[r2SCAN+rVV10] cesium cadmium gold selenide CsCdAuSe2 (space group Cmme): 5p-projected electron count per Cs site in the occupied bands = 6.0, band center ε_5p − E_VBM of occupied Cs states = -8.42 eV, 4d-projected electron count per Cd site in the occupied bands = 10, band center ε_4d − E_VBM of occupied Cd states = -8.10 eV, 5d-projected electron count per Au site in the occupied bands = 9.6, band center ε_5d − E_VBM of occupied Au states = -2.93 eV
[r2SCAN meta-GGA] Y-Rh-Zn compound YRhZn11 (space group C2/m): minimum Rh–Zn interatomic distance = 2.54 Å, Zn–Zn nearest-neighbor distance = 2.54 Å, minimum Y–Zn interatomic distance = 3.11 Å
[r2SCAN meta-GGA] Sc-Hf-Fe-Co compound ScHfFeCo (space group P4mm): computed bandgap = 0.00 eV
[r2SCAN shifted to the HSE06 gap + SOC] Ag2Bi2S3Cl2 (space group P-1): refractive index at 589 nm normal to the ac plane = 2.82, refractive index n in the crystallographic c direction at λ = 589 nm = 3.03, RI at 589 nm (along a) = 3.17
[r2SCAN meta-GGA] BaPt2Ge (space group Pnma): 4p-projected electron count per Ge site in the occupied bands = 2.9, occupied Ge 4p band center relative to the Fermi level = -4.03 eV
[r2SCAN meta-GGA] Zn-In-Ga compound ZnIn6Ga3 (space group P21/c): minimum Zn–Ga interatomic distance = 2.66 Å, minimum In–Ga interatomic distance = 2.80 Å, minimum Zn–In interatomic distance = 2.81 Å
[r2SCAN meta-GGA] Sc-Zr-Fe-Co compound ScZrFeCo (space group F-43m): reflectance trough wavelength = 510 nm, reflectance at the dip minimum = 47 %
[r2SCAN meta-GGA] SrB2S3O13 (space group Pnma): E_above_hull = 0.0 meV atom⁻¹, cohesive energy = 5.14 eV/atom, density = 3.08 g/cm^3
[r2SCAN meta-GGA] Y2NbRh5Ga2 (space group P4/mbm): 4s-projected electron count per Ga site in the occupied bands = 1.1, occupied Ga 4s band center relative to the Fermi level = -7.46 eV, 4p-projected electron count per Ga site in the occupied bands = 2.1, occupied Ga 4p band center relative to the Fermi level = -3.59 eV
[r2SCAN meta-GGA] Cs2ReClF6 (space group C2/m): electron effective mass along b = 3.3 m₀, effective mass of electrons along the crystallographic a axis = 8.3 m₀
[r2SCAN meta-GGA] yttrium silver antimonide YAgSb2 (space group P4/nmm): mean atomic volume = 24.6 Å³/atom
[HSE06 hybrid DFT] Th-Co-Bi compound ThCoBi (space group F-43m): computed minimum direct energy gap = 1.63 eV, computed E_gap with SO coupling = 0.97 eV, computed lowest direct energy gap with spin–orbit effects = 1.23 eV
[r2SCAN+U] W2O2(PO4)(P2O7) (space group P-1): bulk modulus K = 36 GPa
[r2SCAN meta-GGA] SrPt2ZnSi2 (space group P-3m1): electronic density of states at the Fermi level N(EF) = 0.28 per eV per atom
[r2SCAN meta-GGA] Ir-Ga-Al compound IrGa2Al (space group Cmcm): C44 = 4.3 GPa, C55 = 86.2 GPa, C66 = 42.3 GPa
[r2SCAN+rVV10] KTl2CuCl5 (space group Ibam): b-axis hole mass mh,b = 0.82 m₀, effective hole mass parallel to a = 0.86 m₀, c-axis hole effective mass = 29 m₀
[r2SCAN meta-GGA] ZrTiSbP (space group P-6m2): absorptive part ε2 of the interband dielectric function averaged from 800 to 2500 nm = 34
[HSE06 hybrid DFT] C19H12INO (space group P21): computed minimum direct energy gap = 3.38 eV, computed E_gap with SO coupling = 3.37 eV, computed lowest direct energy gap with spin–orbit effects = 3.37 eV
[r2SCAN meta-GGA] Sc-Zr-In-Al compound ScZrInAl (space group P4mm): minimum Zr–Al interatomic distance = 2.98 Å, minimum Sc–Al interatomic distance = 2.99 Å, In–In nearest-neighbor distance = 3.07 Å
[r2SCAN+rVV10] rubidium lithium rhodium chloride Rb2LiRhCl6 (space group P-3m1): abs(CQ) for Cl = 36.2 MHz, highest nuclear quadrupole resonance frequency of chlorine = 18.1 MHz
[r2SCAN meta-GGA] PtCu2Zn4 (space group I4/mmm): 5d-projected electron count per Pt site in the occupied bands = 9.3, occupied Pt 5d band center relative to the Fermi level = -4.27 eV, 3d-projected electron count per Cu site in the occupied bands = 9.8, occupied Cu 3d band center relative to the Fermi level = -3.35 eV, 3d-projected electron count per Zn site in the occupied bands = 10, occupied Zn 3d band center relative to the Fermi level = -7.86 eV
[r2SCAN+rVV10] FeSn2(CN)6 (space group P-3): minimum C–N interatomic distance = 1.17 Å, minimum Fe–C interatomic distance = 1.87 Å, minimum Sn–N interatomic distance = 2.23 Å
[r2SCAN meta-GGA] strontium calcium copper arsenide SrCaCu2As2 (space group P-3m1): bulk-to-shear modulus ratio = 1.40, longitudinal acoustic velocity = 4.97 km s⁻¹, transverse sound velocity = 3.01 km s⁻¹, mean sound speed = 3.33 km s⁻¹, TD = 359 K, minimum lattice thermal conductivity κ_min = 0.80 W/m·K
[r2SCAN meta-GGA] Pd-Cu-Al compound Pd2CuAl3 (space group P4/mmm): reflectance trough wavelength = 600 nm, reflectance at the dip minimum = 46 %
[r2SCAN meta-GGA] Sc-Co-Ga compound Sc8CoGa3 (space group P63mc): imaginary part of the dielectric constant due to interband transitions at 3 eV = 13, imaginary part of the dielectric constant due to interband transitions at 5 eV = 6.6
[HSE06 hybrid DFT] cesium potassium titanium bromide Cs2KTiBr6 (space group Immm): computed minimum direct energy gap = 2.52 eV
[r2SCAN meta-GGA] nickel tin boride Ni20Sn3B6 (space group Fm-3m): DOS at the Fermi level (SOC included) = 0.65 per eV per atom
[r2SCAN+rVV10 shifted to the HSE06 gap] ZrGeTeSe3 (space group Cmc21): long-wavelength index of refraction = 3.26, high-frequency dielectric constant ε∞ = 10.6, real part of the complex refractive index at 589 nm = 3.78, birefringence Δn at long wavelengths = 0.447, optical anisotropy Δn (589 nm) = 0.589, direct absorption onset at α = 1 μm⁻¹ = 1.33 eV
[r2SCAN+rVV10] Ba2IrN (space group I-42d): imaginary part of the dielectric constant due to interband transitions at 0.5 eV = 26, imaginary part of the dielectric constant due to interband transitions at 0.75 eV = 34, imaginary part of the dielectric constant due to interband transitions at 1 eV = 18, imaginary part of the dielectric constant due to interband transitions at 1.25 eV = 10, imaginary part of the dielectric constant due to interband transitions at 1.5 eV = 8.7, imaginary part of the dielectric constant due to interband transitions at 2 eV = 8.3
[r2SCAN meta-GGA] scandium hafnium silicide Sc2HfSi2 (space group P4/mbm): bulk modulus K = 107 GPa
[r2SCAN+rVV10] C7H14ClNS2Sn (space group P-1): bulk modulus K = 11 GPa
[r2SCAN meta-GGA] V-Cr-Al compound VCrAl (space group C2/m): electron density-of-states effective mass = 7.1 m₀, electron effective density of states (Nc) at room temperature = 4.7e+20 per cm³, energy offset of the next same-spin conduction band = 0.14 eV, hole effective mass mh* = 2.2 m₀, hole DOS effective mass = 5.7 m₀, effective density of states for holes at room temperature = 3.4e+20 per cm³